formula, functional, remark, result
amorphous Ga17.3In13.5Zn11.4O57.7, r2SCAN+rVV10, a learned potential made the glass, harmonic lattice specific heat C_V at 500 K 0.507 J g⁻¹ K⁻¹; harmonic lattice specific heat C_V at 600 K 0.522 J g⁻¹ K⁻¹
amorphous Ni82P11Zr7, r²SCAN, a learned potential made the glass, harmonic lattice specific heat C_V at 100 K 0.235 J g⁻¹ K⁻¹; harmonic lattice specific heat C_V at 150 K 0.314 J g⁻¹ K⁻¹; harmonic lattice specific heat C_V at 200 K 0.357 J g⁻¹ K⁻¹; harmonic lattice specific heat C_V at 250 K 0.380 J g⁻¹ K⁻¹; harmonic lattice specific heat C_V at 300 K 0.395 J g⁻¹ K⁻¹; harmonic lattice specific heat C_V at 400 K 0.410 J g⁻¹ K⁻¹
amorphous In39Ga35Zn26 oxide, r2SCAN+rVV10, a learned potential made the glass, harmonic lattice specific heat C_V at 500 K 0.495 J g⁻¹ K⁻¹; harmonic lattice specific heat C_V at 600 K 0.509 J g⁻¹ K⁻¹
amorphous La18Nb6.8Hf6.1Bi5O64, r2SCAN+rVV10, a learned potential made the glass, harmonic lattice specific heat C_V at 500 K 0.363 J g⁻¹ K⁻¹; harmonic lattice specific heat C_V at 600 K 0.372 J g⁻¹ K⁻¹
amorphous Si18.5B11.3Al6.5O63.7, r2SCAN+rVV10, a learned potential made the glass, harmonic lattice specific heat C_V at 100 K 0.283 J g⁻¹ K⁻¹; harmonic lattice specific heat C_V at 150 K 0.437 J g⁻¹ K⁻¹; harmonic lattice specific heat C_V at 200 K 0.569 J g⁻¹ K⁻¹; harmonic lattice specific heat C_V at 250 K 0.683 J g⁻¹ K⁻¹; harmonic lattice specific heat C_V at 300 K 0.780 J g⁻¹ K⁻¹; harmonic lattice specific heat C_V at 400 K 0.931 J g⁻¹ K⁻¹
amorphous Si41Al30La29 oxynitride with 32% N, r2SCAN+rVV10, a learned potential made the glass, harmonic lattice specific heat C_V at 100 K 0.188 J g⁻¹ K⁻¹; harmonic lattice specific heat C_V at 150 K 0.288 J g⁻¹ K⁻¹; harmonic lattice specific heat C_V at 200 K 0.371 J g⁻¹ K⁻¹; harmonic lattice specific heat C_V at 250 K 0.439 J g⁻¹ K⁻¹; harmonic lattice specific heat C_V at 300 K 0.493 J g⁻¹ K⁻¹; harmonic lattice specific heat C_V at 400 K 0.571 J g⁻¹ K⁻¹
amorphous Hf22.4La13.1O64.5, r2SCAN+rVV10, a learned potential made the glass, harmonic lattice specific heat C_V at 500 K 0.331 J g⁻¹ K⁻¹; harmonic lattice specific heat C_V at 600 K 0.341 J g⁻¹ K⁻¹
amorphous GeTe6, r2SCAN+rVV10, a learned potential made the glass, harmonic lattice specific heat C_V at 500 K 0.206 J g⁻¹ K⁻¹; harmonic lattice specific heat C_V at 600 K 0.207 J g⁻¹ K⁻¹
amorphous Ge31Sb11Te58, r2SCAN+rVV10, a learned potential made the glass, harmonic lattice specific heat C_V at 100 K 0.184 J g⁻¹ K⁻¹; harmonic lattice specific heat C_V at 150 K 0.205 J g⁻¹ K⁻¹; harmonic lattice specific heat C_V at 200 K 0.214 J g⁻¹ K⁻¹; harmonic lattice specific heat C_V at 250 K 0.218 J g⁻¹ K⁻¹; harmonic lattice specific heat C_V at 300 K 0.221 J g⁻¹ K⁻¹; harmonic lattice specific heat C_V at 400 K 0.223 J g⁻¹ K⁻¹
"amorphous germanium-arsenic-selenium (29 at.% Ge, 30 at.% As and 41 at.% Se)", r2SCAN+rVV10, a learned potential made the glass, harmonic lattice specific heat C_V at 100 K 0.220 J g⁻¹ K⁻¹; harmonic lattice specific heat C_V at 150 K 0.268 J g⁻¹ K⁻¹; harmonic lattice specific heat C_V at 200 K 0.291 J g⁻¹ K⁻¹; harmonic lattice specific heat C_V at 250 K 0.303 J g⁻¹ K⁻¹; harmonic lattice specific heat C_V at 300 K 0.311 J g⁻¹ K⁻¹; harmonic lattice specific heat C_V at 400 K 0.318 J g⁻¹ K⁻¹
amorphous Zr25.6Al4.4Si4.1O65.9, r2SCAN+rVV10, a learned potential made the glass, harmonic lattice specific heat C_V at 500 K 0.601 J g⁻¹ K⁻¹; harmonic lattice specific heat C_V at 600 K 0.625 J g⁻¹ K⁻¹
"amorphous germanium-tellurium-selenium-sulfur (19 at.% Ge, 12 at.% Te, 47 at.% Se and 22 at.% S)", r2SCAN+rVV10, a learned potential made the glass, harmonic lattice specific heat C_V at 500 K 0.331 J g⁻¹ K⁻¹; harmonic lattice specific heat C_V at 600 K 0.334 J g⁻¹ K⁻¹
"amorphous germanium-antimony-tellurium-selenium (47 at.% Ge, 9 at.% Sb, 15 at.% Te and 29 at.% Se)", r2SCAN+rVV10, a learned potential made the glass, harmonic lattice specific heat C_V at 100 K 0.207 J g⁻¹ K⁻¹; harmonic lattice specific heat C_V at 150 K 0.244 J g⁻¹ K⁻¹; harmonic lattice specific heat C_V at 200 K 0.260 J g⁻¹ K⁻¹; harmonic lattice specific heat C_V at 250 K 0.269 J g⁻¹ K⁻¹; harmonic lattice specific heat C_V at 300 K 0.274 J g⁻¹ K⁻¹; harmonic lattice specific heat C_V at 400 K 0.279 J g⁻¹ K⁻¹
amorphous Al21.6Si9.3Ti4.1La2.2O62.7, r2SCAN+rVV10, a learned potential made the glass, harmonic lattice specific heat C_V at 100 K 0.225 J g⁻¹ K⁻¹; harmonic lattice specific heat C_V at 150 K 0.373 J g⁻¹ K⁻¹; harmonic lattice specific heat C_V at 200 K 0.500 J g⁻¹ K⁻¹; harmonic lattice specific heat C_V at 250 K 0.604 J g⁻¹ K⁻¹; harmonic lattice specific heat C_V at 300 K 0.687 J g⁻¹ K⁻¹; harmonic lattice specific heat C_V at 400 K 0.805 J g⁻¹ K⁻¹
amorphous In18Te70Se12, r2SCAN+rVV10, a learned potential made the glass, harmonic lattice specific heat C_V at 500 K 0.207 J g⁻¹ K⁻¹; harmonic lattice specific heat C_V at 600 K 0.207 J g⁻¹ K⁻¹
"amorphous arsenic-antimony-selenium (19 at.% As, 31 at.% Sb and 50 at.% Se)", r2SCAN+rVV10, a learned potential made the glass, harmonic lattice specific heat C_V at 100 K 0.204 J g⁻¹ K⁻¹; harmonic lattice specific heat C_V at 150 K 0.236 J g⁻¹ K⁻¹; harmonic lattice specific heat C_V at 200 K 0.250 J g⁻¹ K⁻¹; harmonic lattice specific heat C_V at 250 K 0.258 J g⁻¹ K⁻¹; harmonic lattice specific heat C_V at 300 K 0.262 J g⁻¹ K⁻¹; harmonic lattice specific heat C_V at 400 K 0.267 J g⁻¹ K⁻¹